a mean-field microkinetic model on optB88-vdW//rev-vdW-DF2 (worse than guessing on published processes) predicts that thermal ALD of Ni on Ni(111) from Ni(iPr-dad)2, then CH3CH(CH3)OH (doses: 10 Pa for 2 s then 100 Pa for 10 s, with 5 s purges, iPr-dad: 1,4-diisopropyl-1,4-diazabutadiene) (remark: this model missed its lab check; the model has no sink for the precursor's carbon, so any that stays limits growth; no growth of Ni, with solid C favoured; that may be false, as this functional puts deposition too far uphill) has a net Ni growth per cycle (100 °C) of 0.00 atoms/nm², a net Ni growth per cycle (200 °C) of 0.00 atoms/nm², a net Ni growth per cycle (300 °C) of 0.00 atoms/nm² and a net Ni growth per cycle (400 °C) of 0.00 atoms/nm².